DFT results

vacancy-compensated Li-doped wurtzite ZnO (Li on 8.33% of cation sites, vacancies on 4.17% of O sites) (fully relaxed, single Zn<sub>44</sub>Li<sub>4</sub>O<sub>46</sub> SQS, single domain) was studied in hybrid DFT (HSE06) (remark: the same calculation in r2SCAN+rVV10 missed its lab check), where its piezoelectric constant d33 equals 10.8 pm/V, its piezoelectric constant d31 equals -5.1 pm/V, its piezoelectric constant d15 equals -10.5 pm/V and its piezoelectric constant d33,f of a clamped film (along c) equals 6.03 pm/V.